Calculated properties

## CaGa2As2 [No. 166], (11-20) surface plane, thickness t = 8.1 Å
DFT-PBE results
mean distance to the nearest neighbour: 2.554 Å
distance between the film's outermost nuclei: 6.353 Å
shortest distance between two atoms: 2.402 Å